Computed values

In3Al3Sb3PAs2 [Cm] by DFT-PBEsol -> In3Al3P4As2–In3Al3Sb4As2 mixing energy (Cm endmembers as reference) 16.57 meV atom⁻¹